Simulation summary

## antiferrodistortive SrTiO3, platinum at the titanium position (Pt_Ti), charge +1, spin 1/2, about C1 symmetry, nucleus: Sr with 12 O at 2.64 to 2.86 Å, 3.38 Å from the atom with the most spin
DD-PBE0 on HSE06 geometries results
remark: some of the distortion may be the host's own
⁸⁷Sr quadrupolar coupling constant C_Q: 8.37 MHz
N↑ − N↓ in the atom's Voronoi cell: 0.001 electrons

## monoclinic HfO2 (space group P21/c), F on O's site next to Sr on Hf's site, charge 0, spin 1/2, on the O site with 3 Hf at a mean 2.08 Å, about C1 symmetry, nucleus: Sr with 1 F at 2.30 Å and 6 O at 2.31 to 2.47 Å, part of the defect, 2.37 Å from the atom with the most spin
r2SCAN on HSE06 geometries results
remark: this charge is never the stable one; the sign means little, as η is near 1
⁸⁷Sr quadrupolar coupling constant C_Q: -70.1 MHz